First-principles data

Ti2CrPtN (P4/mmm)
functional: DFT-r2SCAN
elastic constant (C11): 405 GPa
elastic constant (C12): 120 GPa
elastic constant (C13): 103 GPa
elastic constant (C33): 389 GPa
elastic constant (C44): 106 GPa
elastic constant (C66): 86.5 GPa

6H-Ba3LuIr2O9
functional: DFT-r2SCAN
elastic constant (C11): 208 GPa
elastic constant (C12): 96.6 GPa
elastic constant (C13): 92.9 GPa
elastic constant (C33): 262 GPa
elastic constant (C44): 43.2 GPa